PbSnSe2 in R-3m, Cl substituting for Se (next to 6 Pb), 1 in 16 by GGA-PBEsol → theoretical gap between filled and empty levels 0.000 eV
Ti2ZrBa3O9 in P-3m1, neutral V_{Ti}, 30-atom cell, from the pure elements by r²SCAN → defect formation energy 16.2 eV
Sr5Tl3 in Fmmm, neutral H interstitial, 32-atom cell by HSE → density of states within about 0.4 eV of the Fermi level 0.830 states/eV per atom
MoTiCN in P6_3mc, S_{N}, 1 in 8 by r²SCAN (remark: doubtful) → substitution energy 0.7 eV
Sn4Pb4S2TeSe5 in Pm by revTPSS (remark: doubtful: it includes the strain energy of another functional's geometry) → energy of formation -0.5 eV per atom
InPd2Zr, slab cut parallel to the (110) plane, about 7 Å thick, with Al for the outermost In by GGA-PBEsol → work function 4.3 eV
CoPTe in P2_13 by GGA-PBEsol (remark: without LO-TO splitting) → top optical phonon 363 cm⁻¹
VPt4 in I4/m, (110) surface, 13.0 Å film by BEEF-vdW → theoretical band gap 0.0 eV
LaAuO in P4/nmm, (101) surface, 14.1 Å film by r2SCAN+D3(BJ)-ATM → surface energy 0.8 J/m²
Cu2BaRb9Sb4 in P1, far pair by DFT-LDA (remark: doubtful: it includes the strain energy of another functional's geometry) → interaction energy of the pair (negative for attraction) -0.542 eV
TaN (tantalum nitride) in I4_1md by HISS → theoretical band gap 1.2 eV [lab value: TaN (ε, hexagonal, P-62m): band gap = 0 eV (a metal, no gap)]
minium (lead(II,IV) oxide), Fe_{Pb} (3-fold site), 1 in 12 by GGA-PBEsol (remark: doubtful: the moment doesn't fit the electron count, so bands are partly filled on this k-mesh) → net spin moment of the cell 4.133 μB, largest spin moment on one atom 3.138 μB
Ga2Zn2YSr in P-3m1 by MACE-MPA-0 (machine-learned potential) → bulk modulus 49 GPa
Y2CI2 in R-3m by DFT-LDA → volume 25 Å³ per atom
Ba3V2O8 in R-3m by DD-r2SCANH → theoretical widest gap near the Fermi level 6.671 eV, theoretical gap between filled and empty levels 6.671 eV [lab value: optical gap = 4.0 eV (rhombohedral, fundamental absorption boundary, optical absorption)]
Al3BN2P2 in P3m1, neutral V_{N} (next to 1 B), 32-atom cell by HSE → density of states within about 0.4 eV of the Fermi level 0.112 states/eV per atom